Computed values

We ran LDA (VWN) on a sheet of Po2Bi2S and found that its theoretical smallest direct gap is 0.683 eV.
When a sheet of CaMgSbI (two layers, parallel, I over Sb) is calculated with r²SCAN+D3(BJ), the theoretical smallest direct gap is 2.645 eV.